Calculated properties

The Sb_Te defect in WNbSe2Te2 (space group P-6m2) (12.5% Sb substitution) was studied in PBE+rVV10L, where its electronic density of states near the Fermi level (within about 0.4 eV) equals 0.429 states/eV per atom. Sr3Ti2RuO9 (space group P-3m1) was studied in PBE, where its electronic density of states near the Fermi level (within about 0.4 eV) equals 0.198 states/eV per atom, its spin polarization near the Fermi level equals -53.55 % and its largest local magnetic moment (spin contribution) equals 1.360 μB. Within SCAN, HfTiCN (space group I-4m2) is found to have an electronic density of states near the Fermi level (within about 0.4 eV) of 0.273 states/eV per atom. Within LAK, Al2Ga3InAs4N2 (space group Cm) is found to have an electronic density of states near the Fermi level (within about 0.4 eV) of 0.030 states/eV per atom. MoTaSe2Te2 (space group P1) was studied in PBE (remark: doubtful), where its electronic density of states near the Fermi level (within about 0.4 eV) equals 0.512 states/eV per atom. Within r²SCAN, IrTiSi2 (space group P21/m) is found to have an electronic density of states near the Fermi level (within about 0.4 eV) of 0.499 states/eV per atom. Al6ZrHf (space group Cmcm) was studied in PBE (remark: doubtful: it relaxed to a cell whose proportions differ from the given one's by over 8%), where its electronic density of states near the Fermi level (within about 0.4 eV) equals 0.263 states/eV per atom and its alloy formation enthalpy from the I4/mmm parent compounds ZrAl3 and HfAl3 equals 0.135 meV atom⁻¹. A neutral C vacancy (next to 3 Ta and 3 Zr) in ZrTa3C4 (space group P21/m) (32-atom cell) was studied in r²SCAN, where its electronic density of states near the Fermi level (within about 0.4 eV) equals 0.304 states/eV per atom. Within r²SCAN, the neutral N_i defect in α-Hf (supercell size: 36 atoms) is found to have an electronic density of states near the Fermi level (within about 0.4 eV) of 0.702 states/eV per atom. Within r²SCAN, the neutral V_Ta defect in Ru2TaTi (space group P4/mmm) (supercell size: 32 atoms) is found to have an electronic density of states near the Fermi level (within about 0.4 eV) of 0.405 states/eV per atom. Within PBE, the Ti_W defect in SnMn2W (space group Fm-3m) (25% Ti substitution) (remark: doubtful) is found to have an electronic density of states near the Fermi level (within about 0.4 eV) of 0.643 states/eV per atom and a spin polarization near the Fermi level of -30.70 %. Within PBE, Pt5TlSi (space group P4/mmm) (under +2.25% of biaxial strain in the (001) plane (on the ordered crystal's own axes)) is found to have an electronic density of states near the Fermi level (within about 0.4 eV) of 0.455 states/eV per atom. Si3C2Ge (space group P21) was studied in PBEsol, where its electronic density of states near the Fermi level (within about 0.4 eV) equals 0.176 states/eV per atom. Within PBEsol, a neutral W-on-Ti antisite (site 2 of 2) in Ti3WSi8 (space group C2) (36-atom cell) is found to have an electronic density of states near the Fermi level (within about 0.4 eV) of 0.409 states/eV per atom. Ta2NbN3 (space group P-6) was studied in PBE, where its electronic density of states near the Fermi level (within about 0.4 eV) equals 0.122 states/eV per atom. A neutral Pb vacancy in Na2CdPb (space group F-43m) (32-atom cell) was studied in PBE+D3(BJ), where its electronic density of states near the Fermi level (within about 0.4 eV) equals 0.262 states/eV per atom. Within PBEsol, TiVSi4 (space group C2/m) is found to have an electronic density of states near the Fermi level (within about 0.4 eV) of 0.450 states/eV per atom. MnP-type PdGe (space group Pnma) was studied in PBEsol, where its electronic density of states near the Fermi level (within about 0.4 eV) equals 0.288 states/eV per atom. A nanosheet of Mo2WCrAs4I4 was studied in revPBE, where its electronic density of states near the Fermi level (within about 0.4 eV) equals 0.491 states/eV per atom, its spin polarization near the Fermi level equals 8.92 % and its largest local magnetic moment (spin contribution) equals 1.075 μB. Within LDA, Se substituting for S (next to 3 Mo) in TiMoS4 (space group P-6m2) (1 in 16) is found to have an electronic density of states near the Fermi level (within about 0.4 eV) of 0.251 states/eV per atom. Within AM05, the neutral Ni_Sn defect (11-fold site) in Sn4Ni7 (space group P-6m2) (supercell size: 33 atoms) is found to have an electronic density of states near the Fermi level (within about 0.4 eV) of 0.754 states/eV per atom and a spin polarization near the Fermi level of -1.04 %. The Y_La defect in Ru3LaB2 (space group P6/mmm) (16.7% Y substitution) was studied in r²SCAN, where its electronic density of states near the Fermi level (within about 0.4 eV) equals 0.669 states/eV per atom. Sn3La5Cl (space group P63/mcm) was studied in WC, where its electronic density of states near the Fermi level (within about 0.4 eV) equals 0.810 states/eV per atom. Within PBEsol, the neutral V_In defect (site 1 of 3) in GaIn3As2Sb2 (space group Pm) (supercell size: 32 atoms) is found to have an electronic density of states near the Fermi level (within about 0.4 eV) of 0.227 states/eV per atom.